1. MnSeTe, two-dimensional (2D) nanosheet, two layers, parallel, Se over Te: mTASK total magnetic moment per atom 1.04 μ_B/atom
2. HfVSe2S2 (P-3m1), 2 + 2 superlattice: rVV10+SOC total magnetic moment per atom 0.19 μ_B/atom
3. FeGe2Ni (P6/mmm, #191), 1 + 1 superlattice: r2SCAN meta-GGA total magnetic moment per atom 0.60 μ_B/atom
4. Ti4GaCuZn6 (P2/m), 1 + 1 superlattice: HSE06 hybrid DFT total magnetic moment per atom 0.50 μ_B/atom
5. CoMnPt2 (P4/mmm, #123): r2SCAN meta-GGA (remark: not the ground state) total magnetic moment per atom 1.69 μ_B/atom
6. BaFeO6RuSr (F-43m, #216), 1 + 1 superlattice: DFT (PBEsol) (remark: not the ground state; doubtful: two programs disagree under PBEsol) total magnetic moment per atom 0.44 μ_B/atom
7. MnPtS2Se2 (Cm, #8), 1 + 1 superlattice: rMGGAC total magnetic moment per atom 0.50 μ_B/atom
8. TiCo2Al2 (R3m): TM total magnetic moment per atom 0.28 μ_B/atom
9. AgCo4Cu (P4/mmm, #123), 1 + 1 superlattice: AM05 total magnetic moment per atom 1.02 μ_B/atom
10. NbFeCo4 (F-43m): LDA (VWN) total magnetic moment per atom 1.00 μ_B/atom
11. Co3Ir4Ni3 (Pmmn, #59), 2 + 2 superlattice: DFT (PBEsol) (remark: doubtful) total magnetic moment per atom 0.50 μ_B/atom
12. Cs2MnCdBr6 (P-3m1), 1 + 1 superlattice: DFT (PBEsol) total magnetic moment per atom 0.50 μ_B/atom